compound & space group & system & method & remark & result \\
\hline
methylated a-SiO2 (SiOCH model) with 2.8 Si-CH3 and 1.4 OH per nm² & - & reaction [C8H18O3P]* + Ru(tmm)(CO)3 → [C8H18O3P]Ru(tmm)(CO)2* + CO (Ru(tmm)(CO)3 = tricarbonyl(trimethylenemethane)ruthenium) at a full inhibitor layer of octylphosphonic acid (bound by OctPO3H2 + OH* → PC8H18O3* + H2O; 0.7 per nm²), A = 1.45 nm², P = 10 Pa & transition-state theory on optB88-vdW//r²SCAN+rVV10 & not checked against measurements; one patch of a glass that a learned potential made; the separated products may be too high; the slab may have a lower form; with estimated vibrations & k_B T² d ln k_des/dT for the gaseous product at 250 °C 0.29 eV; log10 of the first-order rate constant for desorption of the gaseous product in s⁻¹ at 250 °C 11.2 \\
RuCp2 adsorbed on Si(100)-(2×1), with one Cl on each dimer atom & - & molecularly adsorbed at 0.85 per nm² & ωB97M-V//r²SCAN+rVV10 & not checked against measurements & E_ad (negative values indicate attraction to the surface) -0.61 eV \\
amorphous InGaZnO4 with a low mass density of 5.24 g cm⁻³ & - & In atom (bonded to 6 O; to 5 O without the defect; 2.73 Å from the defect) at interstitial H (charge -1; as a hydroxyl; nearest metals Zn at 2.6 Å, In at 2.7 Å, In at 2.7 Å, Ga at 3.0 Å and Ga at 3.3 Å) & LAK on r²SCAN geometries & such values missed their lab check, which had only other elements; a learned potential made the glass; metals trap two of the electrons, and in HSE06 such forms are almost never as stable as charge +1; includes a lasting rearrangement of the glass & indium-115 quadrupolar coupling C_Q 105 MHz \\
surface-fluorinated (-111)-oriented monoclinic HfO2 (fluorine areal density 18.3 nm⁻²) & - & C atom (bonded to 3 H and O) of intact adsorbed MeOH, coverage 0.76 × 10¹⁴ cm⁻² & r²SCAN on r²SCAN+rVV10 geometries & the surface is metastable, as it has a lower form; a bond of the surface opens & ground-state Bader charge of C 0.36 e; Bader atomic charge q(C) in the core-hole final state, hole charge counted -0.60 e; gain in QTAIM electron population of the adsorbate due to the core hole (exaggerates the charge transfer) 0.13 \\
(0001)-oriented β-Si3N4 with 6.0 NH2 and 6.0 NH surface species per nm² & - & band of the Si-N stretch of NH2 bonded to Si (mixed with the motion of the slab's own bonds; one mode per cell) at the reacting site after the step N-MoF5* + NH3 → N-MoF4(NH2)* + HF (earlier: MoF6 binds at N-H and loses F as HF; one surface proton had also moved), 1.5 nm² per periodic cell & DFT-PBEsol & the product may have lower forms & average length of the stretching bonds 1.729 Å \\
bare TiN(100) versus amorphous SiO2 with 4.1 OH per nm² & - & initial uptake of bis(ethylbenzene)molybdenum after the inhibitor aniline (100 Pa; a full layer wherever it stays), precursor partial pressure 10 Pa & transition-state theory on r²SCAN+rVV10 (no better than guessing on published processes) & this method missed its lab check on sticking probabilities; first steps on ideal surfaces, not a film's selectivity; one patch of a glass that a learned potential made; the limits are for a further step that takes 1 s or no time; the slab has a lower form; this approach missed its lab check on selectivity; uptake on SiO2 is rough; uptake on TiN(100) may be too low & lower limit of log10 of the uptake rate on TiN(100) over that on SiO2 at 150 °C -43.7; lower limit of log10 of the uptake rate on TiN(100) over that on SiO2 at 250 °C -35.4; lower limit of log10 of the uptake rate on TiN(100) over that on SiO2 at 350 °C -29.7; log10 of the TiN(100)/SiO2 uptake rate ratio, upper limit, at 150 °C -42.3; log10 of the TiN(100)/SiO2 uptake rate ratio, upper limit, at 250 °C -31.6; log10 of the TiN(100)/SiO2 uptake rate ratio, upper limit, at 350 °C -24.2 \\
Rh monomer on Ir(100) & - & - & r²SCAN+rVV10 & - & shortest distance to an Ir atom at the transition state of the lowest-barrier hop 2.37 Å; elevation above the unadsorbed surface's outermost atom at the activated state of the easiest hop 1.87 Å; Bader partial charge at the lowest-barrier hop's transition state 0.12 e; magnitude of the adatom's Hirshfeld spin moment at the transition state of the lowest-barrier hop 0.90 Bohr magnetons \\
direct dissociation of CH* to adsorbed C and adsorbed H over Mo(111) & - & - & harmonic transition-state theory on RPBE//rev-vdW-DF2 & - & log₁₀ of the forward rate constant k_f (s⁻¹) at 200 °C 6.3; log₁₀ of the forward rate constant k_f (s⁻¹) at 300 °C 7.5; log₁₀ of the forward rate constant k_f (s⁻¹) at 400 °C 8.4; log₁₀(k_−1/s⁻¹), reverse step, per site with θ = 1 for each reacting adsorbate, T = 300 °C 6.8 \\
N at the [1-210](10-12) STGB in hcp Ru (tilt axis [1-210], boundary plane (10-12)) & - & minimum-energy interstitial configuration, one solute per 0.69 nm² & DFT-r2SCAN & this method missed its lab check & segregation energy relative to an interstitial site in bulk Ru (negative = favorable segregation) -1.08 eV \\
wurtzite Al0.67Sc0.33N with Gd on 2.08% of the cation sites & - & stress-free, one quasi-random Al31Sc16GdN48 cell & DFT-HSE06 & this method missed its lab check; 4f levels left out & calculated band gap (counting any defect levels) 4.57 eV \\
electron-attachment-induced fragmentation of vapor-phase ScCl3 into ScCl2⁻ and neutral Cl & - & - & B2GP-PLYP-D3(BJ)//ωB97X-D3(BJ) & not checked against measurements & thermodynamic threshold energy at 0 K 3.68 eV \\
the gas-phase reaction AlCpI2 → AlI2 + Cp & - & - & a collision-limit estimate on ωB97M-V//PBE0-D3(BJ) with Lindemann falloff & not checked against measurements & log k upper limit (base 10, k in s⁻¹) at 300 °C and 100 Pa N2 -10.5 \\
cubic C & #227 & point defect Re_{C} & r²SCAN with HSE06 band edges & not converged with the cell's size & ZPL energy for hole capture by the -1 charge state 3.28 eV; relaxation energy for hole capture in charge state -1 0.05 eV; spectral width of the emission at T = 300 K (h⁺ capture, initial q = -1) 0.11 eV \\
Al2SiO5 in the amorphous state & - & one Ar atom, diffusion bottleneck of a single cell, in an Al4Si2O6 ring, centered 1.58 Å from the closest atom of the guest-free glass, closest contact d(Ar–O) = 2.51 Å & transition-state theory on r²SCAN+rVV10 & not checked against measurements; a learned potential made the glass; bonds of the glass change; uncertain by an order of magnitude or more; a real film may be far more permeable & log₁₀ gas permeability in mol·m/(m²·s·Pa), that cell, dilute limit, 25 °C -77.5; log₁₀ gas permeability in mol·m/(m²·s·Pa), that cell, dilute limit, 200 °C -54.2; log₁₀ gas permeability in mol·m/(m²·s·Pa), that cell, dilute limit, 400 °C -42.4; log₁₀ gas permeability in mol·m/(m²·s·Pa), that cell, dilute limit, 900 °C -30.4 \\